Crystal; Space group; Case; Theory; Remark; Result
Pd5Cu3; I4mm; -; PET-MAD-S 1.6 (machine-learned potential); -; formation energy -0.08 eV per atom
Au4Zn2Al; I4/mmm; -; revTPSS; doubtful: it includes the strain energy of another functional's geometry; formation energy -0.19 eV per atom
Fe5Co2Pt; R3m; -; HISS; -; "density of states within about 0.2 eV of the Fermi level 0.305 states/eV per atom; spin polarisation near the Fermi level -28.73 %; largest spin moment on one atom 3.333 μB"
CdGePBi; I2_12_12_1; -; PET-OMat-S (machine-learned potential); without LO-TO splitting; highest zone-center phonon 300 cm⁻¹
PbSiCSn; Pmm2; -; MACE-MPA-0 (machine-learned potential); -; formation energy 0.57 eV per atom
La2NiPtO6; P2_1/c; alternating spin-up and spin-down (001) planes; DFT-PBEsol; -; magnetic moment 0.00 μB per atom
Nb4CrCuB4; P4/m; -; DFT-PBEsol; -; volume 11.2 Å³ per atom
HfPt2; I4/mmm; -; DFT (LDA); doubtful: it includes the strain energy of another functional's geometry; formation energy -1.03 eV per atom
NaCu3S2; R-3m; -; DFT-PBEsol; -; formation energy -0.30 eV per atom
CaAl2Sb2; R-3m; -; DFT-PBEsol; -; density of states within about 0.2 eV of the Fermi level 0.062 states/eV per atom
Mo2Cr2C3; C2/m; -1.5% uniaxial strain along [010]; SevenNet-l3i5 (machine-learned potential); -; "energy relative to the unstrained cell 1.168 meV/atom; uniaxial stress, positive in tension -2.317 GPa"
Cd2Mg2SeTe3; P3m1; -; DFT (LDA); -; hole mass (harmonic mean over directions) 0.259 m_e
Nb6FeRu; Pm-3; -; PET-OMat-S (machine-learned potential); -; "longitudinal speed of sound in a polycrystal 5.782 km/s; transverse speed of sound in a polycrystal 2.869 km/s; elastic Debye temperature 373.1 K"
InGaPSb; P3m1; -; DFT-PBEsol; -; volume 26.9 Å³ per atom
Hg2CdSeTe2; P3m1; -; PET-OMat-S (machine-learned potential); -; volume 34.6 Å³ per atom
TiCuB; P-3m1; -; DFT-PBEsol; -; formation energy -0.47 eV per atom
Ni5In2; Cccm; -; DFT-r2SCAN; -; formation energy -0.07 eV per atom
TaNbInC; P-3m1; -; MACE-MPA-0 (machine-learned potential); -; "elastic constant C44 73.39 GPa; Poisson's ratio (Hill average) 0.288; longitudinal speed of sound in a polycrystal 5.196 km/s; transverse speed of sound in a polycrystal 2.836 km/s; elastic Debye temperature 372.8 K"
zircon-type lutetium vanadate; -; -0.5% strain applied along the [110] axis; HLE16; doubtful; hole mass (harmonic mean over directions) 5.298 m_e
SO2Cl2; Fdd2; at 2 GPa; MACE-MPA-0+D3(BJ) (machine-learned potential); doubtful: it relaxed to a cell whose proportions differ from the given one's by over 8%; volume 19.4 Å³ per atom
CsPbI3; Cmcm; -; MS2; -; calculated band gap 2.53 eV
Pt4Cd3Al; I4/mmm; -; HSEsol; -; "density of states within about 0.2 eV of the Fermi level 0.194 states/eV per atom; shear modulus (Hill average) 64.88 GPa; Young's modulus (Hill average) 173.9 GPa; elastic constant C11 238.9 GPa; elastic constant C12 145.9 GPa; elastic constant C13 153.8 GPa"
K3Ba6SbP2O3; C2/m; -; DFT-HSE06; -; calculated band gap 1.13 eV
Y4Hf3; I4/mmm; +2% (001) biaxial strain; DFT-r2SCAN; -; volume 28.1 Å³ per atom